Simulation summary

Crystal	Space group	Theory	Result
In7Au	No. 225	DFT (r2SCAN)	rigidity modulus 4.5 GPa; E 13.0 GPa; Poisson's ratio ν 0.45; crystal density 8.41 g/cm³; bulk modulus 46.9 GPa; universal anisotropy index (5G_V/G_R + K_V/K_R − 6) 0.02
PtNbSi	No. 189	DFT (r2SCAN)	absorptive part of the interband relative permittivity at 3 eV 14; absorptive part of the interband relative permittivity at 5 eV 11